First-principles data

(0001)-oriented wurtzite AlN between short-circuited (110)-oriented RuAl electrodes, 8 cation planes thick, CsCl-type RuAl strained to fit the film, abrupt single-domain model, polarized from bottom to top, with one N vacancy in the outermost layer at the top interface, one per 83 Å², neutral cell, planes counted from the interface that the polarization points away from / r2SCAN+rVV10 (remark: not checked against measurements; the electrode is strained by up to 6.2%; an electrode reconstructed) / polar cation–anion offset (out of plane, cation plane no. 7): 0.57 Å / polar cation–anion offset (out of plane, cation plane no. 8): 0.72 Å
a shorted capacitor of wurtzite Al0.67Sc0.33N (0001) between Mo(110) electrodes, 8 cation planes thick, ordered alloy with zigzag chains of the rarer cation, bcc Mo strained to fit the film, abrupt single-domain model, with 1/3 H added for each outermost cation at its top interface, polarized toward the top interface, planes counted from the interface that the polarization points away from / r2SCAN+rVV10 (remark: not checked against measurements) / polar cation–anion offset (out of plane, cation plane no. 7): 0.51 Å / polar cation–anion offset (out of plane, cation plane no. 8): 0.55 Å
(001)-oriented tetragonal PbZr₀.₅Ti₀.₅O₃ film (P4mm) sandwiched between shorted oxygen-terminated IrO₂(101) electrodes, 11 cation planes thick, ending in (Zr,Ti)O2, ordered alloy, rutile IrO2 strained to fit the film, abrupt single-domain model, planes counted from the interface that the polarization points away from / r2SCAN+rVV10 (remark: not checked against measurements; the electrode is strained by up to 5.9%; an electrode reconstructed) / polar cation–anion offset (out of plane, cation plane no. 7): 0.25 Å / polar cation–anion offset (out of plane, cation plane no. 8): 0.32 Å / polar cation–anion offset (out of plane, cation plane no. 9): 0.28 Å / polar cation–anion offset (out of plane, cation plane no. 10): 0.33 Å / polar cation–anion offset (out of plane, cation plane no. 11): 0.14 Å
a shorted capacitor of wurtzite AlN (0001) between Ru(0001) electrodes, 8 cation planes thick, hcp Ru strained to fit the film, abrupt single-domain model, with 1 N added for each outermost cation at its top interface, polarized toward the top interface, planes counted from the interface that the polarization points away from / r2SCAN+rVV10 (remark: not checked against measurements) / polar cation–anion offset (out of plane, cation plane no. 7): 0.59 Å / polar cation–anion offset (out of plane, cation plane no. 8): 0.59 Å